Simulation summary

With DFT-r2SCAN, we obtain for KY2AuO4 (space group P-3m1, #164) a splitting between the top two valence bands at the VBM of 0.77 eV, a smallest energy separation to the next band among states near the valence band maximum of 0.67 eV and an energy separation between the VBM and the opposite-spin valence band edge of 0.00 eV.
Calculations on SbO(AsO4) (space group P212121, #19) with DFT-r2SCAN yield a splitting between the top two valence bands at the VBM of 0.00 eV, a smallest energy separation to the next band among states near the valence band maximum of 0.00 eV and an energy separation between the VBM and the opposite-spin valence band edge of 0.00 eV.
Calculations on Ag16Cd7PdSi8Se24S8 (space group Cm, #8) with DFT-r2SCAN yield a splitting between the top two valence bands at the VBM of 0.17 eV, a smallest energy separation to the next band among states near the valence band maximum of 0.07 eV and an energy separation between the VBM and the opposite-spin valence band edge of 0.00 eV.
Calculations on MgAlSbTe (space group Pmn21, #31) with r2SCAN+rVV10 yield a splitting between the top two valence bands at the VBM of 0.60 eV, a smallest energy separation to the next band among states near the valence band maximum of 0.08 eV and an energy separation between the VBM and the opposite-spin valence band edge of 0.00 eV.
With a calculation of effective masses (r2SCAN on HSE06's structure, without spin-orbit coupling), we obtain for BeSiN2 (space group P212121, #19) a splitting between the top two valence bands at the VBM of 0.42 eV.
Calculations on Sn12Ge11TeO48 (space group P2/m, #10) with DFT-r2SCAN yield a splitting between the top two valence bands at the VBM of 1.69 eV, a smallest energy separation to the next band among states near the valence band maximum of 1.38 eV and an energy separation between the VBM and the opposite-spin valence band edge of 0.00 eV.
With a calculation of effective masses (r2SCAN on HSE06's structure, without spin-orbit coupling), we obtain for SiC (space group Aem2, #39) a splitting between the top two valence bands at the VBM of 0.03 eV.
With a calculation of effective masses (r2SCAN on HSE06's structure, without spin-orbit coupling), we obtain for MgSn(BO3)2 (space group R-3, #148) a splitting between the top two valence bands at the VBM of 0.19 eV.
Calculations on La2(CN2)3 (space group R-3c, #167) with a calculation of effective masses (r2SCAN on HSE06's structure, without spin-orbit coupling) yield a splitting between the top two valence bands at the VBM of 0.00 eV.
Calculations on KY2AgO4 (space group P-3m1) with DFT-r2SCAN yield a splitting between the top two valence bands at the VBM of 0.76 eV, a smallest energy separation to the next band among states near the valence band maximum of 0.58 eV and an energy separation between the VBM and the opposite-spin valence band edge of 0.00 eV.